DFT results

Q: What does LDA give for Sr2PbSe3 [P-3m1]?
A: The formation energy is -1.6 eV/atom.

Q: What does GFN1-xTB (tight binding) give for V4C3 [Cmmm]?
A: The lowest optical phonon at the zone centre (negative if imaginary) is 150.2 cm⁻¹.

Q: What does r2SCAN give for HfZrV10 [C2/m] (+1.6% biaxial strain parallel to (001))?
A: The longest distance from Zr to its first shell of neighbours is 3.133 Å and the strain normal to the (001) plane is -2.124 %.

Task: estimate the MS-B86bl result for Ti3WO8 [Immm].
Answer: calculated band gap 0.0 eV

Q: What does HSE06 give for LiCaRuGa3 [R3m] (-0.75% biaxial strain parallel to (0001)) (remark: without LO-TO splitting)?
A: The highest zone-center phonon frequency is 356 cm-1.

Task: estimate the r2SCAN result for GaAl3N3As [Pm].
Answer: density of states within about 0.4 eV of the Fermi level 0.043 states/eV per atom

Task: estimate the HSE06 result for Mg3HgTe4 [P-43m] (uniaxial strain ε = -1.5% along [001]).
Answer: calculated band gap 1.9 eV

Task: estimate the PBEsol result for LuAgO [P4/nmm].
Answer: bulk modulus 82 GPa